Computed values

LAK on r2SCAN geometries run on AlP (space group F-43m) doped with 3.8×10²⁰ cm⁻³ Ge occupying 1.56% of the Al sublattice, periodic array of neutral dopants, at the undoped r2SCAN lattice, no spin-orbit coupling (remark: not checked against measurements; dopant states pin the Fermi level, so the carrier count is an estimate) finished: Ge-projected weight of the conduction-band edge = 2.2 %, CB edge exchange splitting (minority spin minus majority spin) = 0.007 eV